Simulation summary

## In$_{2}$AlAsSb$_{2}$ in P3m1, +1% biaxial strain in the (0001) plane
r2SCAN results
minimum optical phonon frequency ω$_{min}$ at the Γ point (imaginary modes negative): 37.71 1/cm

## HfNb$_{3}$O$_{8}$ in Immm, -3% biaxial strain in the (001) plane
PBE results
density of electronic states g(E) within roughly 0.4 eV on either side of the Fermi level: 0.457 states/eV per atom
strain-induced change in total energy: 38.24 meV/atom
mean biaxial stress (tension positive): -18.04 GPa

## Na$_{2}$TlBC$_{2}$ in P$\bar{6}$m2
PET-MAD-S 1.6 (machine-learned potential) results
minimum optical phonon frequency ω$_{min}$ at the Γ point (imaginary modes negative): -139.0 1/cm

## AgZnBiS$_{4}$ in I$\bar{4}$, at 0.5 GPa
r2SCAN results
V/N: 24.6 Å³ per atom

## NaMg in Pmmn
PBEsol results
V/N: 27.1 Å³ per atom

## Pt3Pd3GeSi2 in Amm2, -1.2% biaxial strain in the (001) plane
PET-OMat-S (machine-learned potential) results
strain-induced change in total energy: 1.043 meV/atom
mean biaxial stress (tension positive): -0.941 GPa

## VSiC$_{2}$ in P6$_{3}$mc, -1.5% uniaxial strain along [1-100]
LDA results
calculated bandgap: 0.00 eV

## WVC$_{2}$ in Pmm2
PET-OMat-S (machine-learned potential) results
minimum optical phonon frequency ω$_{min}$ at the Γ point (imaginary modes negative): 215.1 1/cm

## In2Ga2N3As in Pm, +1.5% uniaxial strain along [100]
PET-OMAD-S (machine-learned potential) results
strain-induced change in total energy: 1.882 meV/atom
uniaxial stress (tension positive): 2.559 GPa

## BaPbZr$_{2}$O$_{6}$ in Pmm2, -3% biaxial strain in the (001) plane, other dimensions held
PBEsol results
calculated direct band gap: 3.746 eV

## SnGe$_{2}$O$_{6}$ in C2, -1.2% biaxial strain in the (001) plane
r2SCAN results
effective mass of electrons: 0.39 mₑ

## Ag$_{4}$MgGe in P$\bar{6}$m2
PW91 results
density of electronic states g(E) within roughly 0.2 eV on either side of the Fermi level: 0.286 states/eV per atom

## ordered PbS$_{0.25}$Se$_{0.25}$Te$_{0.5}$ in Pm, at 0.5 GPa
PBE results
V/N: 38.8 Å³ per atom

## rock-salt NbC in Fm-3m
MACE-MPA-0 (machine-learned potential) results
E$_{f}$: -0.55 eV atom⁻¹
experiment: formation enthalpy = -33.6 kcal/mol, or -0.729 eV/atom (NaCl type, 298 K)

## ordered Na$_{0.25}$Li$_{1.75}$O in R$\bar{3}$m
LDA results
directional harmonic mean hole mass ⟨1/m$_{h}$*⟩⁻¹: 3.106 mₑ

## ordered WS$_{1.5}$Se$_{0.5}$ in P3m1
GLLB-SC results
calculated direct band gap: 1.777 eV